formula & space group & system & theory & remark & surface energy [J/m²] \\
\hline
YB$_2$C(100) & Pbam & film thickness 10.0 Å & PBEsol & - & 2.6 \\
Ag2GeS2Se & Cmc21 & (100) surface, 11.8 Å film & PET-OMat-S (machine-learned potential) & - & 0.1 \\
MnFe$_5$Co$_2$(010) & Cmm2 & film thickness 9.9 Å & MACE-MPA-0 (machine-learned potential) & - & 2.4 \\
FeCoSi & Pnma & (010) surface, 3.7 Å film & HISS & doubtful: it includes the strain energy of another functional's geometry & 1.0 \\
La$_2$AsTe(110) & P4/mmm & film thickness 6.3 Å & vdW-DF2 & doubtful: it includes the strain energy of another functional's geometry & 0.5 \\
SrNi$_2$Ge$_2$(101) & I4/mmm & film thickness 3.8 Å & r2SCAN+rVV10 & - & 1.2 \\
Hf4Mn & I4/m & (110) surface, 10.9 Å film & MS-B86bl & - & 1.7 \\
MoAs$_2$(010) & C2/m & film thickness 4.9 Å & r²SCAN & - & 1.5 \\
Mn$_2$Fe$_5$(100) & P$\bar{1}$ & film thickness 8.7 Å & HSE12s & doubtful: it includes the strain energy of another functional's geometry & 1.6 \\
CdZrF$_6$(001) & Fm$\bar{3}$m & film thickness 8.4 Å & HSE06 & - & 0.3 \\
Au9Sn & C2/m & (100) surface, 4.7 Å film & PBEsol & - & 1.1 \\
LaPdHg(10$\bar{1}$0) & P$\bar{6}$2m & film thickness 20.0 Å & rev-vdW-DF2 & doubtful: it includes the strain energy of another functional's geometry & 1.2 \\
Ca3Cu2O5 & Immm & (010) surface, 3.8 Å film & WC & doubtful: it includes the strain energy of another functional's geometry & 1.4 \\
CoNiSi & Pnma & (110) surface, 8.8 Å film & HSE03 & doubtful: it includes the strain energy of another functional's geometry & 0.7 \\
CaAg$_2$GeS$_4$(100) & I222 & film thickness 6.8 Å & r²SCAN & - & 0.2 \\
Pb2CdSeTe2 & P3m1 & (11-20) surface, 8.7 Å film & MS1 & doubtful: it includes the strain energy of another functional's geometry & 0.2 \\